DFT results

trinickel silicide in Pm-3m; PBEsol + defect scattering theory (remark: not checked against measurements; it's magnetic in only some functionals); Δρ_0 per at.% excess Ni, Ni_Si antisite-compensated, dilute limit: 69.8 uOhm cm